Relaxed structures from a DFT study of a neutral O atom on C's site in H-covered 4H-SiC(11-20)

They can include metastable forms, forms that only their symmetry keeps from distorting, and reference structures, such as a clean host or a free molecule. Many lattices were held, and may come from another functional. Learned potentials proposed many of the starting structures, and made any amorphous part.

A slab (63 C, 32 H, 1 O and 64 Si atoms), relaxed in r2SCAN+rVV10 with the first 32 atoms held:
160
Lattice="10.6518 0 0 0 10.0684 0 0 0 25" pbc="T T F"
H 2.848 2.021 6
H 8.174 2.021 6
H 1.073 4.538 6
H 6.399 4.538 6
H 4.253 7.055 6
H 9.579 7.055 6
H 0.702 9.572 6
H 6.028 9.572 6
H 0.509 2.25 6.335
H 5.835 2.25 6.335
H 4.06 4.767 6.335
H 9.386 4.767 6.335
H 1.266 7.284 6.335
H 6.592 7.284 6.335
H 3.041 9.801 6.335
H 8.367 9.801 6.335
Si 0 0 7.217
Si 5.326 0 7.217
C 0 1.89 7.217
C 5.326 1.89 7.217
Si 3.551 2.517 7.217
Si 8.877 2.517 7.217
C 3.551 4.407 7.217
C 8.877 4.407 7.217
Si 1.775 5.034 7.217
Si 7.101 5.034 7.217
C 1.775 6.924 7.217
C 7.101 6.924 7.217
Si 3.551 7.551 7.217
Si 8.877 7.551 7.217
C 3.551 9.441 7.217
C 8.877 9.441 7.217
Si 2.655 0.005 8.739
Si 7.981 0.005 8.74
C 2.662 1.895 8.743
C 7.989 1.896 8.745
Si 0.892 2.521 8.74
Si 6.218 2.522 8.742
C 0.89 4.402 8.743
C 6.217 4.402 8.74
Si 4.448 5.039 8.734
Si 9.773 5.038 8.74
C 4.441 6.93 8.74
C 9.766 6.929 8.741
Si 0.883 7.556 8.738
Si 6.21 7.557 8.737
C 0.885 9.437 8.744
C 6.21 9.438 8.745
Si 5.325 0.004 10.28
Si 10.65 0.001 10.278
C 0.001 1.894 10.277
C 5.328 1.896 10.283
Si 3.554 2.519 10.278
Si 8.879 2.519 10.282
C 3.551 4.406 10.263
C 8.878 4.406 10.276
Si 1.777 5.035 10.276
Si 7.103 5.036 10.271
C 1.776 6.928 10.272
C 7.103 6.93 10.269
Si 3.55 7.555 10.273
Si 8.876 7.553 10.276
C 3.55 9.441 10.273
C 8.875 9.44 10.275
Si 2.666 0.002 11.813
Si 7.993 0.001 11.816
C 2.666 1.894 11.815
C 7.993 1.894 11.822
Si 0.89 2.516 11.817
Si 6.216 2.521 11.827
C 0.882 4.404 11.811
C 6.213 4.407 11.801
Si 4.435 5.037 11.795
Si 9.763 5.033 11.817
C 4.441 6.931 11.804
C 9.767 6.927 11.809
Si 0.89 7.55 11.811
Si 6.217 7.555 11.806
C 0.891 9.438 11.811
C 6.216 9.443 11.816
C 3.532 4.404 13.317
Si 1.759 5.033 13.35
Si 7.101 5.037 13.334
C 1.78 6.927 13.346
C 7.106 6.934 13.339
Si 8.883 7.547 13.347
Si 3.555 7.556 13.341
C 3.558 9.442 13.35
Si 0.011 -0.001 13.353
Si 5.331 0.01 13.356
C 0.011 1.893 13.361
C 5.331 1.9 13.38
Si 3.553 2.517 13.355
Si 8.882 2.514 13.364
C 8.873 4.4 13.359
C 8.886 9.437 13.352
C 6.198 4.406 14.835
Si 4.426 5.034 14.825
Si 2.681 0.005 14.892
C 2.687 1.897 14.907
C 7.996 1.89 14.905
Si 0.9 2.517 14.903
Si 6.229 2.528 14.929
C 0.873 4.404 14.907
Si 9.729 5.021 14.915
C 4.446 6.932 14.87
C 9.777 6.91 14.878
Si 0.9 7.544 14.886
Si 6.217 7.568 14.869
C 0.906 9.436 14.885
C 6.219 9.458 14.894
Si 8 10.066 14.89
C -0.001 1.892 16.434
Si 3.592 2.535 16.448
C 3.574 4.405 16.366
Si 1.805 5.041 16.429
Si 6.952 5.074 16.412
C 1.799 6.929 16.426
C 7.121 6.943 16.383
Si 8.891 7.537 16.396
Si 3.569 7.562 16.415
C 8.91 9.407 16.403
C 3.578 9.451 16.434
Si 0.014 10.066 16.417
Si 5.354 0.015 16.456
C 5.391 1.951 16.545
Si 8.865 2.494 16.456
C 8.775 4.384 16.493
Si 4.733 5.053 17.696
C 2.656 1.897 17.939
C 0.86 4.388 17.922
C 4.507 6.9 17.885
C 9.793 6.915 17.917
Si 6.246 7.533 17.917
Si 0.896 7.557 17.944
C 0.931 9.421 17.921
C 6.292 9.373 17.926
Si 8.052 9.981 17.95
Si 2.676 0.021 17.955
C 8.054 1.765 17.981
Si 0.903 2.524 17.951
Si 9.758 5.049 17.957
Si 6.296 2.264 18.248
H 3.155 2.263 18.847
H 1.361 4.739 18.838
H 4 7.131 18.83
H 9.28 7.294 18.81
H 0.416 9.77 18.828
H 8.617 2.098 18.862
H 5.799 9.678 18.855
H 4.303 4.414 18.961
H 7.345 4.057 19.113
H 6.933 6.98 19.127
H 5.468 1.494 19.2
H 0.224 2.056 19.195
O 6.491 3.615 19.209
H 9.104 4.606 19.234
H 1.578 7.089 19.186
H 8.726 9.469 19.176
H 3.362 9.62 19.193

A slab (63 C, 32 H, 1 O and 64 Si atoms), relaxed in r2SCAN+rVV10 with the first 32 atoms held:
160
Lattice="10.6518 0 0 0 10.0684 0 0 0 25" pbc="T T F"
H 2.848 2.021 6
H 8.174 2.021 6
H 1.073 4.538 6
H 6.399 4.538 6
H 4.253 7.055 6
H 9.579 7.055 6
H 0.702 9.572 6
H 6.028 9.572 6
H 0.509 2.25 6.335
H 5.835 2.25 6.335
H 4.06 4.767 6.335
H 9.386 4.767 6.335
H 1.266 7.284 6.335
H 6.592 7.284 6.335
H 3.041 9.801 6.335
H 8.367 9.801 6.335
Si 0 0 7.217
Si 5.326 0 7.217
C 0 1.89 7.217
C 5.326 1.89 7.217
Si 3.551 2.517 7.217
Si 8.877 2.517 7.217
C 3.551 4.407 7.217
C 8.877 4.407 7.217
Si 1.775 5.034 7.217
Si 7.101 5.034 7.217
C 1.775 6.924 7.217
C 7.101 6.924 7.217
Si 3.551 7.551 7.217
Si 8.877 7.551 7.217
C 3.551 9.441 7.217
C 8.877 9.441 7.217
Si 2.653 0.004 8.737
Si 7.98 0.004 8.738
C 2.661 1.895 8.741
C 7.987 1.895 8.742
Si 0.892 2.522 8.739
Si 6.217 2.521 8.738
C 0.892 4.403 8.747
C 6.217 4.402 8.745
Si 4.447 5.038 8.742
Si 9.774 5.038 8.741
C 4.44 6.929 8.739
C 9.766 6.929 8.742
Si 0.884 7.555 8.741
Si 6.209 7.555 8.736
C 0.883 9.436 8.744
C 6.21 9.436 8.742
Si 5.321 0.001 10.274
Si 10.647 0.001 10.278
C 5.324 1.894 10.272
C 10.651 1.894 10.274
Si 3.551 2.519 10.277
Si 8.878 2.519 10.278
C 3.554 4.405 10.28
C 8.88 4.406 10.278
Si 1.779 5.036 10.284
Si 7.104 5.035 10.279
C 1.776 6.928 10.278
C 7.103 6.928 10.267
Si 3.55 7.552 10.274
Si 8.877 7.552 10.278
C 3.546 9.44 10.27
C 8.873 9.439 10.273
Si 2.659 0.001 11.807
C 2.66 1.895 11.81
C 7.987 1.893 11.812
Si 0.885 2.516 11.814
Si 6.211 2.517 11.811
C 0.89 4.404 11.821
C 6.214 4.404 11.816
Si 4.438 5.036 11.823
Si 9.766 5.034 11.819
C 4.44 6.929 11.805
C 9.77 6.927 11.814
Si 0.89 7.55 11.82
Si 6.217 7.55 11.803
C 0.884 9.438 11.813
C 6.211 9.438 11.806
Si 7.987 10.067 11.812
Si 5.318 0 13.339
C 5.319 1.894 13.346
Si 3.545 2.519 13.347
C 7.119 6.927 13.331
Si 3.549 7.548 13.341
C 3.543 9.437 13.341
C 10.649 1.893 13.352
Si 8.873 2.515 13.351
C 3.55 4.404 13.37
C 8.879 4.403 13.36
Si 1.774 5.033 13.366
Si 7.102 5.034 13.354
C 1.776 6.926 13.364
Si 8.894 7.548 13.357
C 8.875 9.436 13.35
Si 10.649 10.064 13.352
C 4.452 6.921 14.848
Si 6.22 7.546 14.845
C 2.654 1.895 14.877
C 7.978 1.89 14.881
Si 0.881 2.519 14.891
Si 6.207 2.523 14.879
C 0.89 4.41 14.913
C 6.209 4.403 14.892
Si 4.441 5.034 14.916
Si 9.761 5.035 14.905
C 9.776 6.927 14.913
Si 0.92 7.546 14.924
C 0.88 9.432 14.89
C 6.202 9.439 14.871
Si 2.649 10.067 14.874
Si 7.976 10.065 14.882
Si 5.302 0.036 16.392
C 5.314 1.909 16.417
C 10.63 1.88 16.416
Si 3.536 2.498 16.419
Si 8.866 2.513 16.416
C 8.851 4.398 16.437
Si 7.074 5.042 16.435
C 7.066 6.924 16.405
Si 8.841 7.547 16.437
Si 3.692 7.581 16.435
C 8.852 9.425 16.424
C 3.547 9.453 16.395
Si 10.624 10.056 16.42
C 3.554 4.396 16.481
Si 1.794 5.034 16.461
C 1.866 6.923 16.49
Si 5.886 7.587 17.725
C 2.609 1.825 17.905
C 7.965 1.859 17.918
Si 0.871 2.493 17.94
Si 6.226 2.506 17.945
C 0.848 4.361 17.94
C 9.767 6.902 17.927
C 0.887 9.398 17.915
C 6.178 9.427 17.892
Si 2.636 10.036 17.92
Si 7.94 10.045 17.94
C 6.169 4.394 17.955
Si 9.752 5.03 17.956
Si 0.877 7.542 17.97
Si 4.344 4.705 18.158
H 3.112 2.151 18.818
H 8.474 2.221 18.821
H 9.281 7.275 18.84
H 0.392 9.76 18.827
H 5.658 9.766 18.798
H 1.341 4.701 18.862
H 6.706 4.713 18.859
O 3.779 6.051 18.966
H 6.155 6.971 19.044
H 3.908 3.694 19.147
H 3.328 9.542 19.148
H 0.178 2.021 19.177
H 5.557 2.009 19.18
H 9.07 4.563 19.199
H 8.615 9.579 19.186
H 1.468 7.111 19.267
H 3.357 5.817 19.799

A slab (63 C, 32 H, 1 O and 64 Si atoms), relaxed in r2SCAN+rVV10 with the first 32 atoms held:
160
Lattice="10.6518 0 0 0 10.0684 0 0 0 25" pbc="T T F"
H 2.848 2.021 6
H 8.174 2.021 6
H 1.073 4.538 6
H 6.399 4.538 6
H 4.253 7.055 6
H 9.579 7.055 6
H 0.702 9.572 6
H 6.028 9.572 6
H 0.509 2.25 6.335
H 5.835 2.25 6.335
H 4.06 4.767 6.335
H 9.386 4.767 6.335
H 1.266 7.284 6.335
H 6.592 7.284 6.335
H 3.041 9.801 6.335
H 8.367 9.801 6.335
Si 0 0 7.217
Si 5.326 0 7.217
C 0 1.89 7.217
C 5.326 1.89 7.217
Si 3.551 2.517 7.217
Si 8.877 2.517 7.217
C 3.551 4.407 7.217
C 8.877 4.407 7.217
Si 1.775 5.034 7.217
Si 7.101 5.034 7.217
C 1.775 6.924 7.217
C 7.101 6.924 7.217
Si 3.551 7.551 7.217
Si 8.877 7.551 7.217
C 3.551 9.441 7.217
C 8.877 9.441 7.217
Si 2.657 0.006 8.742
Si 7.981 0.004 8.74
C 2.665 1.896 8.75
C 7.988 1.894 8.744
Si 0.893 2.52 8.739
Si 6.217 2.521 8.744
C 0.888 4.401 8.734
C 6.216 4.403 8.745
Si 4.447 5.039 8.732
Si 9.771 5.038 8.736
C 4.441 6.931 8.739
C 9.766 6.929 8.74
Si 0.884 7.557 8.735
Si 6.21 7.556 8.739
C 0.886 9.437 8.743
C 6.21 9.438 8.747
Si 0.001 0.001 10.277
Si 5.327 0.002 10.285
C 0.004 1.892 10.275
C 5.331 1.895 10.287
Si 3.557 2.523 10.29
Si 8.88 2.517 10.279
C 3.552 4.409 10.257
C 8.872 4.403 10.267
Si 1.775 5.036 10.258
Si 7.102 5.034 10.28
C 1.779 6.929 10.265
C 7.103 6.927 10.274
Si 3.552 7.557 10.273
Si 8.876 7.552 10.275
C 3.551 9.445 10.281
C 8.877 9.439 10.275
Si 2.668 0.01 11.824
C 2.67 1.9 11.842
C 7.999 1.89 11.821
Si 0.892 2.517 11.814
Si 6.221 2.514 11.828
C 0.869 4.402 11.776
C 6.208 4.402 11.818
Si 4.439 5.039 11.789
Si 9.746 5.03 11.805
C 4.444 6.935 11.804
C 9.768 6.925 11.806
Si 6.22 7.549 11.814
Si 0.892 7.551 11.801
C 0.895 9.439 11.811
C 6.222 9.437 11.821
Si 7.999 10.065 11.818
C 3.539 4.406 13.285
Si 1.767 5.026 13.284
C 1.79 6.925 13.328
Si 8.889 7.54 13.346
Si 3.558 7.57 13.337
C 0.025 1.89 13.363
C 5.341 1.89 13.377
Si 3.572 2.531 13.387
Si 8.886 2.508 13.363
C 8.849 4.395 13.352
Si 7.058 5.022 13.38
C 7.111 6.915 13.351
C 8.893 9.43 13.354
C 3.559 9.461 13.368
Si 0.019 10.067 13.352
Si 5.342 10.066 13.366
C 0.89 4.395 14.804
Si 2.703 0.013 14.937
C 8 1.879 14.901
Si 0.926 2.518 14.901
Si 6.212 2.503 14.929
Si 9.782 5.017 14.859
Si 4.269 5.086 14.866
C 9.79 6.913 14.871
C 4.457 6.955 14.856
Si 6.235 7.533 14.883
Si 0.914 7.553 14.864
C 0.922 9.444 14.885
C 6.236 9.419 14.899
Si 8.006 10.051 14.895
C 2.741 1.963 15.012
C 6.123 4.392 14.956
Si 1.945 5.063 16.199
C 0.037 1.857 16.426
Si 8.923 2.481 16.423
C 8.922 4.36 16.398
Si 7.14 5.003 16.441
C 1.814 6.93 16.386
C 7.132 6.89 16.419
Si 3.588 7.508 16.411
Si 8.903 7.515 16.411
C 8.906 9.396 16.423
Si 0.022 10.036 16.423
C 5.405 1.831 16.499
C 3.592 9.393 16.466
Si 5.368 10.019 16.455
Si 3.661 2.405 16.674
O 3.838 3.927 17.366
C 1.063 4.354 17.747
Si 0.961 2.496 17.923
Si 9.924 4.98 17.861
C 4.493 6.794 17.916
C 9.823 6.842 17.9
Si 0.906 7.493 17.92
Si 6.243 7.495 17.948
C 0.911 9.344 17.923
C 6.28 9.355 17.949
C 8.06 1.815 17.954
Si 6.334 2.478 18.008
C 6.408 4.349 18.036
Si 2.662 9.945 18.005
Si 8.034 10.013 17.961
C 2.651 1.715 18.056
Si 4.695 4.965 18.314
H 1.578 4.716 18.651
H 8.601 2.173 18.839
H 3.967 7.205 18.791
H 9.322 7.162 18.822
H 0.4 9.69 18.835
H 7.088 4.632 18.851
H 5.77 9.707 18.858
H 3.105 2.086 18.983
H 9.374 4.45 19.143
H 5.619 2.024 19.24
H 0.211 2.174 19.173
H 1.608 7.019 19.15
H 6.925 7.017 19.188
H 3.329 9.405 19.226
H 8.72 9.525 19.192
H 4.243 4.771 19.719

A slab (63 C, 32 H, 1 O and 64 Si atoms), relaxed in r2SCAN+rVV10 with the first 32 atoms held:
160
Lattice="10.6518 0 0 0 10.0684 0 0 0 25" pbc="T T F"
H 2.848 2.021 6
H 8.174 2.021 6
H 1.073 4.538 6
H 6.399 4.538 6
H 4.253 7.055 6
H 9.579 7.055 6
H 0.702 9.572 6
H 6.028 9.572 6
H 0.509 2.25 6.335
H 5.835 2.25 6.335
H 4.06 4.767 6.335
H 9.386 4.767 6.335
H 1.266 7.284 6.335
H 6.592 7.284 6.335
H 3.041 9.801 6.335
H 8.367 9.801 6.335
Si 0 0 7.217
Si 5.326 0 7.217
C 0 1.89 7.217
C 5.326 1.89 7.217
Si 3.551 2.517 7.217
Si 8.877 2.517 7.217
C 3.551 4.407 7.217
C 8.877 4.407 7.217
Si 1.775 5.034 7.217
Si 7.101 5.034 7.217
C 1.775 6.924 7.217
C 7.101 6.924 7.217
Si 3.551 7.551 7.217
Si 8.877 7.551 7.217
C 3.551 9.441 7.217
C 8.877 9.441 7.217
Si 2.654 0.003 8.739
Si 7.98 0.004 8.739
C 2.661 1.894 8.74
C 7.988 1.895 8.742
Si 0.891 2.521 8.738
Si 6.218 2.522 8.739
C 0.89 4.402 8.742
C 6.218 4.403 8.745
Si 4.448 5.039 8.734
Si 9.773 5.039 8.739
C 4.44 6.929 8.742
C 9.765 6.93 8.743
Si 0.883 7.556 8.738
Si 6.21 7.556 8.74
C 0.884 9.436 8.744
C 6.21 9.437 8.744
Si 5.324 0.002 10.279
Si 10.648 0.001 10.277
C -0.001 1.893 10.272
C 5.326 1.895 10.275
Si 3.553 2.517 10.273
Si 8.878 2.519 10.277
C 3.552 4.405 10.264
C 8.879 4.406 10.273
Si 1.776 5.036 10.273
Si 7.106 5.037 10.279
C 1.776 6.928 10.273
C 7.101 6.93 10.276
Si 3.55 7.554 10.278
Si 8.875 7.554 10.279
C 3.549 9.439 10.274
C 8.874 9.441 10.275
Si 7.99 0.002 11.816
C 2.661 1.889 11.806
C 7.989 1.896 11.812
Si 0.885 2.513 11.81
Si 6.215 2.518 11.813
C 0.882 4.402 11.806
C 6.215 4.407 11.815
Si 4.442 5.036 11.792
Si 9.757 5.036 11.814
C 4.441 6.929 11.815
C 9.764 6.929 11.814
Si 0.888 7.551 11.811
Si 6.217 7.554 11.818
C 0.888 9.437 11.812
C 6.215 9.441 11.815
Si 2.663 10.063 11.814
C 10.65 1.891 13.347
Si 3.552 2.508 13.336
C 3.549 4.401 13.318
Si 1.77 5.033 13.333
C 1.779 6.924 13.345
Si 5.331 0 13.355
C 5.327 1.896 13.352
Si 8.872 2.517 13.353
C 8.868 4.406 13.356
Si 7.091 5.042 13.362
C 7.102 6.934 13.36
Si 3.552 7.545 13.358
Si 8.882 7.553 13.357
C 3.556 9.433 13.354
C 8.878 9.441 13.354
Si 0.003 10.063 13.354
Si 4.446 5.038 14.812
Si 7.99 0.003 14.897
C 2.667 1.893 14.877
C 7.984 1.899 14.888
Si 0.884 2.511 14.882
Si 6.214 2.524 14.893
C 0.893 4.404 14.873
C 6.186 4.41 14.916
Si 9.76 5.039 14.892
C 4.434 6.899 14.908
C 9.776 6.932 14.89
Si 0.904 7.542 14.89
Si 6.221 7.552 14.911
C 0.898 9.431 14.888
C 6.209 9.448 14.895
Si 2.672 10.057 14.895
O 3.424 4.316 16.099
Si 5.326 0.026 16.44
C 10.646 1.888 16.413
C 5.316 1.952 16.438
Si 3.554 2.504 16.402
Si 8.876 2.534 16.425
C 8.876 4.413 16.422
Si 1.774 5.035 16.396
C 1.821 6.893 16.424
C 7.112 6.941 16.435
Si 8.879 7.561 16.43
C 3.565 9.433 16.431
C 8.885 9.443 16.428
Si -0.001 10.066 16.422
Si 7.085 5.057 16.479
Si 3.595 7.528 16.486
Si 2.669 0.031 17.943
C 2.644 1.918 17.896
C 7.975 1.905 17.928
Si 0.892 2.521 17.927
C 0.911 4.373 17.886
Si 9.803 5.045 17.934
C 9.808 6.916 17.923
C 0.933 9.412 17.914
C 6.26 9.458 17.922
Si 7.996 0.04 17.956
Si 6.224 2.593 17.986
C 6.274 4.439 18.014
C 4.488 6.967 18.003
Si 0.913 7.541 17.954
Si 6.222 7.583 17.975
Si 4.533 5.11 18.7
H 3.156 2.328 18.776
H 8.489 2.284 18.821
H 1.462 4.706 18.777
H 6.998 4.696 18.803
H 9.303 7.274 18.83
H 4 7.495 18.838
H 0.413 9.739 18.827
H 5.751 9.802 18.835
H 0.214 2.06 19.171
H 5.532 2.057 19.192
H 9.193 4.558 19.2
H 1.596 7.076 19.191
H 6.978 7.16 19.187
H 8.692 9.632 19.185
H 3.351 9.691 19.2
H 5.064 5.49 20.073

A slab (63 C, 32 H, 1 O and 64 Si atoms), relaxed in r2SCAN+rVV10 with the first 32 atoms held:
160
Lattice="10.6518 0 0 0 10.0684 0 0 0 25" pbc="T T F"
H 2.848 2.021 6
H 8.174 2.021 6
H 1.073 4.538 6
H 6.399 4.538 6
H 4.253 7.055 6
H 9.579 7.055 6
H 0.702 9.572 6
H 6.028 9.572 6
H 0.509 2.25 6.335
H 5.835 2.25 6.335
H 4.06 4.767 6.335
H 9.386 4.767 6.335
H 1.266 7.284 6.335
H 6.592 7.284 6.335
H 3.041 9.801 6.335
H 8.367 9.801 6.335
Si 0 0 7.217
Si 5.326 0 7.217
C 0 1.89 7.217
C 5.326 1.89 7.217
Si 3.551 2.517 7.217
Si 8.877 2.517 7.217
C 3.551 4.407 7.217
C 8.877 4.407 7.217
Si 1.775 5.034 7.217
Si 7.101 5.034 7.217
C 1.775 6.924 7.217
C 7.101 6.924 7.217
Si 3.551 7.551 7.217
Si 8.877 7.551 7.217
C 3.551 9.441 7.217
C 8.877 9.441 7.217
Si 2.653 0.005 8.736
Si 7.98 0.004 8.74
C 2.66 1.896 8.741
C 7.987 1.896 8.744
Si 0.89 2.522 8.741
Si 6.217 2.521 8.74
C 0.891 4.402 8.75
C 6.218 4.402 8.747
Si 4.447 5.038 8.74
Si 9.773 5.039 8.744
C 4.444 6.928 8.734
C 9.766 6.93 8.743
Si 0.884 7.556 8.732
Si 6.212 7.555 8.738
C 0.883 9.438 8.741
C 6.211 9.436 8.742
Si 5.322 -0.001 10.275
Si 10.647 0.005 10.273
C 5.324 1.893 10.275
C 10.649 1.897 10.277
Si 3.549 2.518 10.277
Si 8.876 2.519 10.281
C 3.551 4.405 10.278
C 8.879 4.406 10.285
Si 1.776 5.039 10.288
Si 7.105 5.035 10.282
C 1.779 6.93 10.256
C 7.11 6.926 10.27
Si 3.554 7.552 10.262
Si 8.879 7.552 10.282
C 3.548 9.439 10.267
C 8.873 9.44 10.275
Si 2.657 0 11.801
C 2.654 1.893 11.809
C 7.986 1.894 11.818
Si 0.881 2.523 11.818
Si 6.209 2.514 11.816
C 0.883 4.406 11.838
C 6.213 4.402 11.82
Si 4.437 5.033 11.816
Si 9.761 5.035 11.831
C 4.461 6.925 11.782
C 9.771 6.927 11.82
Si 6.236 7.547 11.81
Si 0.889 7.552 11.789
C 0.881 9.443 11.803
C 6.215 9.435 11.809
Si 7.988 10.065 11.816
Si 10.644 0.012 13.339
C 5.312 1.886 13.348
Si 3.539 2.516 13.346
C 1.799 6.92 13.278
Si 3.567 7.54 13.295
C 3.545 9.434 13.334
Si 5.319 10.061 13.34
C 10.643 1.912 13.36
Si 8.866 2.518 13.361
C 3.535 4.396 13.354
C 8.873 4.408 13.38
Si 1.769 5.039 13.384
Si 7.093 5.031 13.365
C 7.132 6.924 13.358
Si 8.924 7.547 13.383
C 8.879 9.434 13.356
C 4.442 6.904 14.82
C 0.885 9.464 14.848
Si 2.648 0.024 14.859
C 2.648 1.904 14.881
C 7.965 1.871 14.887
Si 0.874 2.509 14.919
Si 6.189 2.503 14.889
C 6.177 4.388 14.894
Si 4.395 5.02 14.896
Si 9.765 5.037 14.932
C 9.86 6.929 14.95
Si 6.208 7.535 14.874
Si 1.069 7.598 14.856
C 6.199 9.424 14.878
Si 7.976 10.045 14.889
C 0.888 4.435 14.987
Si 3.408 7.573 16.23
C 10.615 1.811 16.428
C 5.289 1.881 16.427
Si 3.513 2.492 16.438
Si 8.85 2.478 16.422
C 8.835 4.362 16.438
Si 7.068 5.012 16.425
C 7.088 6.899 16.412
C 3.527 9.44 16.378
C 8.857 9.392 16.436
Si 10.633 9.986 16.398
Si 5.295 10.056 16.405
C 3.48 4.387 16.465
Si 8.87 7.512 16.452
Si 1.69 4.898 16.663
O 1.666 6.433 17.38
C 4.344 6.936 17.787
C 2.592 1.797 17.933
C 7.93 1.857 17.93
Si 6.179 2.514 17.949
C 6.137 4.382 17.93
Si 4.394 5.07 17.946
Si 6.113 7.544 17.884
C 0.909 9.26 17.89
C 6.203 9.401 17.905
Si 2.643 9.987 17.922
Si 7.951 10.05 17.947
Si 0.807 2.337 18.002
Si 9.65 4.936 18.02
C 9.647 6.826 18.032
C 0.708 4.166 18.079
Si 0.713 7.44 18.297
H 3.841 7.317 18.688
H 3.09 2.153 18.846
H 8.443 2.217 18.832
H 6.655 4.727 18.836
H 0.404 9.677 18.78
H 5.688 9.743 18.814
H 9.017 7.154 18.87
H 1.216 4.512 18.991
H 0.15 1.729 19.198
H 5.49 2.039 19.187
H 8.899 4.48 19.222
H 3.721 4.653 19.213
H 6.707 7.045 19.163
H 3.342 9.525 19.154
H 8.629 9.588 19.194
H 1.159 7.262 19.706

A slab (63 C, 32 H, 1 O and 64 Si atoms), relaxed in r2SCAN+rVV10 with the first 32 atoms held:
160
Lattice="10.6518 0 0 0 10.0684 0 0 0 25" pbc="T T F"
H 2.848 2.021 6
H 8.174 2.021 6
H 1.073 4.538 6
H 6.399 4.538 6
H 4.253 7.055 6
H 9.579 7.055 6
H 0.702 9.572 6
H 6.028 9.572 6
H 0.509 2.25 6.335
H 5.835 2.25 6.335
H 4.06 4.767 6.335
H 9.386 4.767 6.335
H 1.266 7.284 6.335
H 6.592 7.284 6.335
H 3.041 9.801 6.335
H 8.367 9.801 6.335
Si 0 0 7.217
Si 5.326 0 7.217
C 0 1.89 7.217
C 5.326 1.89 7.217
Si 3.551 2.517 7.217
Si 8.877 2.517 7.217
C 3.551 4.407 7.217
C 8.877 4.407 7.217
Si 1.775 5.034 7.217
Si 7.101 5.034 7.217
C 1.775 6.924 7.217
C 7.101 6.924 7.217
Si 3.551 7.551 7.217
Si 8.877 7.551 7.217
C 3.551 9.441 7.217
C 8.877 9.441 7.217
Si 2.653 0.004 8.739
Si 7.979 0.004 8.74
C 2.661 1.895 8.742
C 7.987 1.895 8.742
Si 0.891 2.521 8.738
Si 6.218 2.521 8.739
C 0.891 4.401 8.741
C 6.218 4.402 8.744
Si 4.449 5.039 8.737
Si 9.773 5.038 8.739
C 4.441 6.929 8.741
C 9.765 6.93 8.743
Si 0.883 7.557 8.734
Si 6.21 7.556 8.739
C 0.883 9.437 8.745
C 6.209 9.437 8.745
Si 5.322 0.002 10.28
Si 10.644 0.003 10.279
C 5.325 1.894 10.274
C 10.65 1.894 10.273
Si 3.552 2.519 10.276
Si 8.877 2.519 10.279
C 3.554 4.406 10.272
C 8.88 4.406 10.275
Si 1.779 5.034 10.271
Si 7.105 5.036 10.278
C 1.777 6.927 10.263
C 7.102 6.929 10.275
Si 3.551 7.554 10.274
Si 8.874 7.554 10.28
C 3.546 9.44 10.275
C 8.871 9.44 10.277
Si 2.659 0.002 11.814
Si 7.986 0 11.819
C 2.66 1.895 11.81
C 7.988 1.894 11.814
Si 0.884 2.511 11.812
Si 6.212 2.517 11.814
C 0.886 4.4 11.804
C 6.216 4.405 11.812
Si 4.442 5.035 11.809
Si 9.763 5.034 11.815
C 4.445 6.929 11.809
C 9.765 6.929 11.817
Si 0.886 7.555 11.789
Si 6.222 7.552 11.816
C 0.882 9.44 11.816
C 6.211 9.439 11.816
C 5.32 1.894 13.349
Si 3.546 2.515 13.349
C 3.551 4.406 13.344
Si 1.777 5.032 13.326
C 1.78 6.929 13.313
Si 3.559 7.559 13.338
Si 5.321 0.001 13.355
C 10.65 1.887 13.355
Si 8.871 2.513 13.358
C 8.879 4.404 13.353
Si 7.103 5.031 13.354
C 7.11 6.926 13.36
Si 8.885 7.552 13.366
C 3.543 9.442 13.353
C 8.87 9.437 13.362
Si 10.646 10.058 13.364
Si 0.881 7.548 14.809
Si 2.649 0 14.894
Si 7.978 0.001 14.906
C 2.653 1.893 14.884
C 7.98 1.895 14.891
Si 0.879 2.515 14.891
Si 6.206 2.514 14.891
C 0.89 4.419 14.866
C 6.213 4.404 14.886
Si 4.447 5.04 14.876
Si 9.757 5.03 14.9
C 4.434 6.937 14.883
C 9.795 6.923 14.922
Si 6.221 7.555 14.898
C 0.888 9.407 14.918
C 6.195 9.44 14.894
O 1.913 6.809 16.081
C 5.3 1.885 16.423
C 10.643 1.904 16.419
Si 3.539 2.523 16.422
Si 8.874 2.529 16.43
C 3.545 4.423 16.407
C 8.874 4.411 16.433
Si 1.791 5.018 16.374
Si 7.107 5.041 16.428
C 7.11 6.929 16.427
Si 3.549 7.556 16.415
C 3.484 9.413 16.444
C 8.863 9.443 16.431
Si 5.287 10.057 16.435
Si 8.902 7.565 16.486
Si 10.635 10.063 16.474
C 2.635 1.91 17.926
C 7.955 1.883 17.927
Si 6.205 2.519 17.947
Si 0.895 2.583 17.928
C 6.173 4.383 17.917
C 0.88 4.47 17.865
C 4.412 6.906 17.906
Si 6.181 7.551 17.937
C 6.213 9.414 17.925
Si 2.584 0.019 17.992
Si 7.968 0.007 17.961
Si 4.427 5.042 17.953
Si 9.775 5.097 17.961
C 9.725 6.948 18.02
C 0.821 9.542 18.02
Si 0.784 7.71 18.732
H 0.318 0.078 18.79
H 3.153 2.282 18.82
H 8.456 2.256 18.831
H 6.685 4.723 18.831
H 1.401 4.842 18.759
H 9.014 7.207 18.818
H 3.88 7.273 18.792
H 5.699 9.75 18.837
H 5.513 2.051 19.183
H 0.192 2.224 19.19
H 9.147 4.506 19.179
H 3.735 4.571 19.181
H 6.806 7.066 19.198
H 8.644 9.605 19.199
H 3.333 9.652 19.202
H 0.235 8.094 20.096
